Calculated properties

stepped H-covered Si(001)-(2×1) with SB steps of the nonrebonded type, reaction H* + H* → H2(g) (recombinative desorption) at two neighbouring atoms of a step's edge (Si-H and Si-H), surface cell area 4.73 nm² by r²SCAN+rVV10 (remark: this method missed its lab check on barriers; a spin crossing wasn't calculated; its electronic state is in doubt) → reverse activation energy from the adsorbed products 0.17 eV
near-interface N dangling bond back-bonded to two Si and one Ga for Si3N4 on polar GaN faces, 1.3 Å into the amorphous Si3N4 from interface 1, the Ga face, (0001), of GaN against Si3N4, total charge 0, reaction: N-H + H′2 → N-H′ + HH′ by r2SCAN (remark: one path at one site in one model; an end point may not be fully relaxed; more than one step, with one saddle converged; the path dips below its end; not checked against measurements) → E_a,rev 1.16 eV
Si dangling bond (backed by one Ge, one O and one Si) near the interface of HfO2/SiO2 on Si0.75Ge0.25(001) strained to Si, 0.6 Å into the Si0.75Ge0.25 from interface 1, the upper (001) face of Si0.75Ge0.25 against SiO2, total charge +1, reaction: Si-H + H on an anion → bare Si + H2 by HISS (remark: one path at one site in one model; the same calculation in HSE06 missed its lab check) → E_a,rev 0.24 eV
α-quartz SiO2(0001) surface with 9.7 geminal OH groups per nm², etch step (*O)Si(OH)3 + H2O(g) + NH3(g) → *OH + NH3(g) + Si(OH)4(g) (H2O breaking the last Si-O back bond, with NH3 as the proton's relay; once the site has reacted with 1 H2O), 1.44 nm² supercell by RPBE//r²SCAN+rVV10 (remark: r2SCAN+rVV10 missed its lab check on barriers; other bonds change too) → reverse activation energy relative to the adsorbed products 0.58 eV, overall activation energy (maximum energy rise from any state to any later state, desorption included) 1.04 eV
H/Si0.5Ge0.5(100)-(2×1) at a coverage of one H on each dimer atom, etch step (*Si)SiF3 + HF(g) → *SiH + SiF4(g) (HF breaking the last Si-Si back bond; once the site has reacted with 2 HF), Si site with initial bond lengths Si–F 1.58, 1.59, 1.59 Å and Si–Si 2.33 Å, 2.33 Å bond cleaved, 1.22 nm² cell by rev-vdW-DF2//r²SCAN+rVV10 (remark: r2SCAN+rVV10 missed its lab check on barriers; may include the relief of strain in an etched pit; one random arrangement of the alloy) → reverse activation energy relative to the adsorbed products 2.67 eV
Si dangling bond (backed by three Si) near the interface of HfO2/SiO2 on Si(001) (model 2), 0.6 Å into the Si from interface 1, the upper (001) face of Si against SiO2, total charge 0, reaction: Si• + H2 → Si-H + H by RPBE (remark: one path at one site in one model; the end is hardly a minimum; the products have a lower arrangement; the same calculation in HSE06 missed its lab check) → E_a,rev 0.02 eV, energy change of the reaction (products minus reactants) 1.25 eV
a Ga dangling bond (backed by three N) near the interface of Si3N4 on the polar faces of Al0.25Ga0.75N, 0.6 Å into the Al0.25Ga0.75N from interface 1, the metal face, (0001), of Al0.25Ga0.75N against Si3N4, total charge 0, reaction: Ga• + H2O → Ga-OH + H by HSE06 (remark: one path at one site in one model; the bonds that change differ from those named; a higher saddle may be missing; the products have a lower arrangement; not checked against measurements) → E_a,rev 0.79 eV
a Si dangling bond (backed by two O and one Si) near the interface of SiO2 on Si(110), 1.4 Å into the amorphous SiO2 from interface 1, total charge 0, reaction: Si-H + HF → Si-F + H2 by HSE06 (remark: one path at one site in one model; the products have a lower arrangement; not checked against measurements) → E_a,rev 2.06 eV, energy change of the reaction (products minus reactants) -0.50 eV
oxygen atom at a regular site near the amorphous HfO2/amorphous In2O3 interface, 1.6 Å into the amorphous In2O3 from interface 2, total charge +1, reaction: O-H → H on another O, sought towards the channel's middle by r2SCAN (remark: one path at one site in one model; not checked against measurements) → E_a,rev 0.59 eV
Si dangling bond with mixed back-bonding (two C, one N) near nitrided-SiO2-covered 4H-SiC(11-20), 0.6 Å into the 4H-SiC from interface 1, total charge 0, reaction: Si• + HF → Si-F + H by HISS (remark: one path at one site in one model; the products have a lower arrangement; not checked against measurements) → E_a,rev 1.26 eV, energy change of the reaction (products minus reactants) -0.34 eV
a regular O atom near the interface of amorphous SiO2 on amorphous InGaZnO4, 2.2 Å into the amorphous InGaZnO4 from interface 2, total charge +1, reaction: O-H → H on another O, sought towards the channel's middle by HISS (remark: one path at one site in one model; the products have a lower arrangement; not checked against measurements) → E_a,rev 0.58 eV, energy change of the reaction (products minus reactants) 0.17 eV
AlN(10-10) with each surface Al terminated by one F and each surface N by one H, etch step *AlF + HF(g) → *AlF-F + H (on 1 N) (HF splitting its H-F bond), 0.93 nm² supercell by rev-vdW-DF2//r²SCAN+rVV10 (remark: not checked against measurements; a higher saddle may lie on the way; the saddle covers only a later part of the step; the saddle covers only part of the step) → E_a,rev 1.01 eV
a regular Si-Si bond near the interface of Si4O5N2 on Si(001), 1.0 Å into the Si from interface 1, total charge +1, reaction: among the atoms of Si-H-Si, a step that breaks Si-H and Si-H and forms Si-Si and O-H by r2SCAN (remark: one path at one site in one model; a more direct path may be much lower; the products have a lower arrangement; not checked against measurements) → E_a,rev 0.56 eV
β-Si3N4(0001) with 6.0 NH2 and 6.0 NH per nm², etch step (*N)2SiF2 + H2(g) → (*N)SiHF2 + *NH (H2 breaking the Si-N back bond; once the site has reacted with 1 HF; the site also has a dative bond to *NH2), 1.50 nm² cell by ωB97M-V//r²SCAN+rVV10 with a CCSD(T) cluster correction (remark: r2SCAN+rVV10 missed its lab check on barriers; other bonds change too) → reverse reaction barrier 1.92 eV
O vacancy in the near-interface region of amorphous Al2O3 on (001)-oriented bixbyite In2O3, 4.7 Å into the bixbyite In2O3 from interface 1, total charge 0, reaction: the O vacancy + H2 → 2 H on its cations by RPBE (remark: one path at one site in one model; an end point may not be fully relaxed; not checked against measurements) → E_a,rev 1.15 eV
bare surface of amorphous InGaZnO4, reaction H2 → H* + H* (dissociative adsorption), 1.16 nm² surface cell by rev-vdW-DF2//r²SCAN+rVV10 (remark: r2SCAN+rVV10 missed its lab check on barriers; a product with both H on O may be much lower; one patch of a glass that a learned potential made) → E_a,rev 0.52 eV
intact Si–O bond near the amorphous HfO2/amorphous SiO2 interface, 1.3 Å into the amorphous SiO2 from interface 1, total charge 0, reaction: Si-O + H2 → Si-H + H-O by HISS (remark: one path at one site in one model; the products have a lower arrangement; not checked against measurements) → E_a,rev 1.08 eV, energy change of the reaction (products minus reactants) 3.08 eV
O vacancy near the o-Hf0.5Zr0.5O2(100)/a-SiO2 interface, 0.3 Å into the orthorhombic Hf0.5Zr0.5O2 from interface 1, total charge +2, reaction: H in the O vacancy + H on a nearby anion → the vacancy + H2 by HSE06 (remark: one path at one site in one model; an end point may not be fully relaxed; more than one step, with one saddle converged; the path dips below its end; not checked against measurements) → E_a,rev 0.59 eV
Ga dangling bond with two As and one O back-bond near the Al2O3/Ga-terminated GaAs(001) interface, 0.8 Å into the GaAs from interface 1, the upper cation-terminated (001) face of GaAs against Al2O3, total charge 0, reaction: Ga• + H2O → Ga-OH + H by RPBE (remark: one path at one site in one model; the released atom ends up bonded, not free; an end point may not be fully relaxed; the products have a lower arrangement; not checked against measurements) → E_a,rev 0.30 eV
N dangling bond (backed by three Si) near the interface of Si3N4 on Si(111), 5.2 Å into the amorphous Si3N4 from interface 1, total charge 0, reaction: N• + H2 → N-H + H by HISS (remark: one path at one site in one model; not checked against measurements) → E_a,rev 0.52 eV
a Si dangling bond (backed by three O) near the interface of SiO2 on Si0.75Ge0.25(001) strained to Si, 3.6 Å into the amorphous SiO2 from interface 2, total charge 0, reaction: Si• + H2 → Si-H + H by HISS (remark: one path at one site in one model; the products have a lower arrangement; the same calculation in HSE06 missed its lab check) → E_a,rev 0.25 eV, energy change of the reaction (products minus reactants) 0.24 eV
•N≡Ga3 center near the interface of HfO2 on GaN(0001), 1.1 Å into the GaN from interface 2, the N face, (000-1), of GaN against HfO2, total charge 0, reaction: N• + H2 → N-H + H by LC-ωPBE (remark: one path at one site in one model; the released atom ends up bonded, not free; may include a change elsewhere in the stack; not checked against measurements) → E_a,rev 1.44 eV
otherwise H-covered Ge(110), reaction Ge2H6(g) → GeH3* + GeH3* (dissociative adsorption) at two bonded surface atoms (bare Ge and bare Ge), 1.36 nm² cell by HSE06-D3(BJ)//r²SCAN+rVV10 with a ωB97M-V cluster correction (remark: r2SCAN+rVV10 missed its lab check on barriers; other bonds change too; the product isn't quite the equation's) → E_a,rev 1.10 eV
As dangling-bond centre with one As, one Ga and one In neighbour near the interface of Al2O3 and As-terminated In0.5Ga0.5As(001), 1.4 Å into the In0.5Ga0.5As from interface 2, the lower As-terminated (001) face of In0.5Ga0.5As against Al2O3, total charge +1, reaction: As-H + H in a bond of the channel → bare As + H2 by HSE06 (remark: one path at one site in one model; the bonds that change differ from those named; an end point may not be fully relaxed; more than one step, with one saddle converged; the path dips below its end; the products have a lower arrangement; not checked against measurements) → E_a,rev 1.08 eV
fluorinated m-HfO2(-111), F areal density 18.3 × 10¹⁴ cm⁻², etch step *HfF5 + *O + HF(g) + H2O(g) → *HfF5-F + *O-H + H2O(g) (HF splitting its H-F bond over HfF5 and O, with H2O as the proton's relay), surface unit cell of 1.31 nm² by RPBE//r²SCAN+rVV10 (remark: not checked against measurements; a barrierless path may exist; a higher saddle may lie on the way; other bonds change too; the product isn't quite the equation's; the saddle covers only a later part of the step; the saddle covers only part of the step; the saddle may be that of another motion; the surface is metastable, as it has a lower form) → reverse activation energy from the adsorbed products -0.16 eV
4H-SiC(0001), with one OH on each top Si atom, etch step (*C)3Si(OH) + H2O(g) → (*C)2Si(OH)2 + *CH (H2O breaking the Si-C back bond), 0.98 nm² cell by HSE06-D3(BJ)//r²SCAN+rVV10 with a ωB97M-V cluster correction (remark: r2SCAN+rVV10 missed its lab check on barriers; a higher saddle may lie on the way; on the hexagonally stacked one of this polytype's two terraces; the saddle covers only a later part of the step; the saddle covers only part of the step) → E_a,rev 1.19 eV
bare tetragonal SrTiO3(001), SrO-ended, etch step *OH + *OH → *O + H2O(g) (H2O forming from OH and a neighbouring OH; once the site has reacted with 2 HCl), 1.21 nm² cell by RPBE//r²SCAN+rVV10 (remark: not checked against measurements; a higher saddle may lie on the way; the initial surface may have a lower form; the product is barely a minimum; the saddle covers only a later part of the step; the saddle covers only part of the step) → reverse activation energy from the adsorbed products 0.04 eV
regular Al-Sn bond near the interface of amorphous Al2O3 on SnO(001), 0.7 Å into the SnO from interface 1, total charge 0, reaction: Al-Sn + H2 → Al-H + H-Sn by RPBE (remark: one path at one site in one model; not checked against measurements) → E_a,rev 0.07 eV
intact Zn–O bond near the amorphous HfO2/amorphous InGaZn4O7 interface, 0.2 Å into the amorphous HfO2 from interface 1, total charge 0, reaction: among the atoms of Zn-O + H2O, a step that breaks O-Hf and O-H and forms Ga-O, Zn-O, Zn-O, O-Hf and O-H by HISS (remark: one path at one site in one model; a more direct path may be much lower; an end point may not be fully relaxed; the products have a lower arrangement; not checked against measurements) → E_a,rev 0.34 eV
intact In–O bond near the amorphous Al2O3/amorphous InGaZnO4 interface, 3.3 Å into the amorphous InGaZnO4 from interface 2, total charge 0, reaction: In-O + H2O → In-OH + H-O by r2SCAN (remark: one path at one site in one model; may include a change elsewhere in the stack; the products have a lower arrangement; not checked against measurements) → E_a,rev 0.03 eV, energy change of the reaction (products minus reactants) 0.53 eV